Within r²SCAN+U, Cu2Mg(PO4)2 (P-1) is found to have a crystallographic density Dx of 4.06 g/cc and a decomposition energy ΔEd (compound minus competing phases) of 33 meV/atom.
Within r²SCAN, Ir2Ba3O7 (I4/mmm, No. 139) is found to have a crystallographic density Dx of 8.72 g/cc, a decomposition energy ΔEd (compound minus competing phases) of 55 meV/atom, a cohesion energy of 5.32 eV/atom and a Fermi-level density of states of 0.42 per eV per atom.
Al3RuMn2 (Pmma, No. 51) was studied in r²SCAN, where its crystallographic density Dx equals 5.97 g/cc, its decomposition energy ΔEd (compound minus competing phases) equals 31 meV/atom, its cohesion energy equals 4.39 eV/atom and its Fermi-level density of states equals 0.41 per eV per atom.
MoPt (Pmma) was studied in revTPSS, where its crystallographic density Dx equals 16.20 g/cc and its Fermi-level density of states equals 0.78 per eV per atom. As measured, MoPt (phase not stated) has a density of 15.7 g/cm³ (approximate).